{"formula": "a-InGaZnO₄", "case": "O atom (bonded to 2 Ga and 1 Zn; to 2 Ga and 2 Zn without the defect; 3.70 Å from the defect) at an O vacancy (charge 0; the missing O was bonded to 1 In, 1 Ga and 2 Zn; nearest metals Zn at 1.5 Å, Ga at 2.0 Å, Zn at 2.3 Å, In at 2.9 Å and Ga at 3.3 Å)", "xc": "r²SCAN", "remark": "not checked against measurements; a learned potential made the glass; with the core hole its sign may differ", "O 1s binding energy shift in the initial-state approximation, relative to the O mean in the pristine film [eV]": -0.49, "initial-state O 1s core-level binding energy shift relative to the same atom in the defect-free structure [eV]": -0.32}